SnS, doped with 10^19.7 cm⁻³ Tl, grown at 700 °C with anion share 0.9 by HSE (33% exact exchange) defect energies in mass action → log10 of the free hole concentration p in cm⁻³ 19.86, base-10 logarithm of the compensating charge per cubic centimeter 16.72, log₁₀ solid solubility (cm⁻³) 20.22, chemical-potential supersaturation -0.193 eV
Ag/Pd(100) system at a growth temperature of 285 K and a deposition flux of 0.5 monolayers/s by GGA-PBE → downward interlayer diffusion barrier 0.468 eV